Simulation summary

Mn5AuS8 (F-43m, #216)
functional: r2SCAN + spin-orbit coupling
spin magnetization: 0.44 T

TlLuBeF6 (P2_1/m, #11)
functional: r2SCAN meta-GGA
ΔE_hull: 0.0 meV atom⁻¹
E_coh: 5.31 eV atom⁻¹
crystal density: 6.90 g/cm³
ΔE_f with SOC: -3.565 eV atom⁻¹